Compound	System	Method	Remark	Result
t-Hf0.5Zr0.5O2:Dy (P42/nmc) with 12.5% Dy on the cation sublattice and 3.12% charge-compensating V_O on the O sublattice	stress-free, one quasi-random Hf14Zr14Dy4O62 cell	r2SCAN+rVV10	the tetragonal cell is distorted, and is tetragonal only on average; nearer to cubic than to tetragonal	ECN of Dy 7.5; mean bond length around Dy 2.328 Å; ECN of Hf 6.7; mean bond length around Hf 2.133 Å; ECN of Zr 7.0; mean bond length around Zr 2.168 Å
Pca2₁ Hf0.5Zr0.5O2 with 18.8% Dy on cation sites, compensated by vacancies on 4.69% of O sites	stress-free, one quasi-random Hf13Zr13Dy6O61 cell	r2SCAN+rVV10	the polar phase is strongly distorted; a more distorted form of the stress-free polar phase is lower	ECN of Dy 6.7; mean bond length around Dy 2.293 Å; ECN of Hf 6.5; mean bond length around Hf 2.124 Å; ECN of Zr 6.3; mean bond length around Zr 2.137 Å
t-Hf0.5Zr0.5O2:Dy (P42/nmc) with 6.25% Dy on the cation sublattice and 1.56% charge-compensating V_O on the O sublattice	stress-free, one quasi-random Hf15Zr15Dy2O63 cell	r2SCAN+rVV10	-	ECN of Dy 7.7; mean bond length around Dy 2.324 Å; ECN of Hf 6.6; mean bond length around Hf 2.137 Å; ECN of Zr 6.9; mean bond length around Zr 2.162 Å
monoclinic HfO2, space group P21/c, doped with dysprosium (12.5% of cation sites) and containing 3.12% compensating oxygen vacancies	stress-free, one quasi-random Hf28Dy4O62 cell	r2SCAN+rVV10	-	ECN of Dy 6.6; mean bond length around Dy 2.284 Å; ECN of Hf 6.5; mean bond length around Hf 2.120 Å; ECN of O 3.4; mean bond length around O 2.134 Å
monoclinic HfO2, space group P21/c, doped with dysprosium (6.25% of cation sites) and containing 1.56% compensating oxygen vacancies	stress-free, one quasi-random Hf30Dy2O63 cell	r2SCAN+rVV10	-	ECN of Dy 6.8; mean bond length around Dy 2.272 Å; ECN of Hf 6.6; mean bond length around Hf 2.123 Å; ECN of O 3.4; mean bond length around O 2.130 Å